Simulation summary

HfZr2S3Te3 (Cm), at 6 GPa by r2SCAN+D3(BJ) → density of states within about 0.2 eV of the Fermi energy 0.168 states/eV per atom
VTe2 (vanadium ditelluride) (Pnnm), on the lattice of MnTe2 by PBEsol → density of states within about 0.2 eV of the Fermi energy 0.915 states/eV per atom, maximum local spin moment 0.737 Bohr magnetons
Ga2Bi2S5 (P-3m1), on the lattice of Ga2Bi2Se5 by r2SCAN+rVV10 (remark: doubtful) → density of states within about 0.2 eV of the Fermi energy 0.157 states/eV per atom
RhAgNiAl5 (P3m1), at 4 GPa by HSE12s → density of states within about 0.2 eV of the Fermi energy 0.187 states/eV per atom
TiRu3Al5 (Imm2) by OFR2 → density of states within about 0.2 eV of the Fermi energy 0.429 states/eV per atom
NpFe2Si2 (I4/mmm) by MVS (remark: doubtful) → density of states within about 0.2 eV of the Fermi energy 0.834 states/eV per atom, DOS spin polarization near EF -48.48 %, maximum local spin moment 3.304 Bohr magnetons
SbGa3P2As2 (R3m) by r2SCAN → density of states within about 0.2 eV of the Fermi energy 0.318 states/eV per atom
LaPdInGa2 (Imm2), +4.5% biaxial strain in the (100) plane, other dimensions held by GAM → density of states within about 0.2 eV of the Fermi energy 0.606 states/eV per atom
MoSe2 (molybdenum diselenide) (P2_1/m), -3.6% biaxial strain in the (001) plane by OFR2 → density of states within about 0.2 eV of the Fermi energy 0.262 states/eV per atom
TaMo2S3Se3 (Cm) by r2SCAN+rVV10 → density of states within about 0.2 eV of the Fermi energy 0.291 states/eV per atom
vanadium dioxide(R), +2.4% uniaxial strain along [110] by SCAN → density of states within about 0.2 eV of the Fermi energy 0.459 states/eV per atom, DOS spin polarization near EF 100 %, maximum local spin moment 1.167 Bohr magnetons
EuCo4P3 (P4/mmm), +2% biaxial strain in the (001) plane by PBEsol+SOC → density of states within about 0.2 eV of the Fermi energy 0.835 states/eV per atom, maximum local spin moment 6.392 Bohr magnetons, maximum magnitude of the site-projected orbital moment 0.380 Bohr magnetons
ZnBiAlSeTe3 (P1), on the lattice of ZnInAlSeTe3 by PBEsol → density of states within about 0.2 eV of the Fermi energy 0.063 states/eV per atom
Nb2Cu5Al (Pmmm) by PBEsol → density of states within about 0.2 eV of the Fermi energy 1.359 states/eV per atom
Ir3Co4 (Immm) by LDA → density of states within about 0.2 eV of the Fermi energy 1.465 states/eV per atom, DOS spin polarization near EF 2.77 %, maximum local spin moment 0.777 Bohr magnetons
HfWTi3C5 (R3m), at 2 GPa by LAK → density of states within about 0.2 eV of the Fermi energy 0.198 states/eV per atom
WRu8 (I4/mmm) by HSE03 → density of states within about 0.2 eV of the Fermi energy 0.893 states/eV per atom
PtNb2Se6 (C2/m) by rev-vdW-DF2 → density of states within about 0.2 eV of the Fermi energy 0.213 states/eV per atom
La6CoSn2 (P-62m), +1.5% biaxial strain in the (0001) plane by LDA → density of states within about 0.2 eV of the Fermi energy 1.363 states/eV per atom
LuNi5 (P6/mmm) by PBEsol → density of states within about 0.2 eV of the Fermi energy 1.077 states/eV per atom, DOS spin polarization near EF -17.16 %, maximum local spin moment 0.351 Bohr magnetons
Ti2CoAl5 (P4/mmm) by r2SCAN → density of states within about 0.2 eV of the Fermi energy 0.460 states/eV per atom, DOS spin polarization near EF -29.82 %, maximum local spin moment 1.439 Bohr magnetons
MnCo2Ni4Pt (Fmm2) by PBEsol → density of states within about 0.2 eV of the Fermi energy 1.080 states/eV per atom, DOS spin polarization near EF -59.87 %, maximum local spin moment 3.228 Bohr magnetons
Ta4V5 (I4/mmm) by r2SCAN → density of states within about 0.2 eV of the Fermi energy 1.510 states/eV per atom, GH 41.28 GPa, Young's modulus (Voigt–Reuss–Hill average) 115.7 GPa, stiffness matrix element C11 269.8 GPa, stiffness matrix element C12 157.6 GPa, stiffness matrix element C13 155.0 GPa
CrCo (Pnma), at 20 GPa by r2SCAN → density of states within about 0.2 eV of the Fermi energy 1.041 states/eV per atom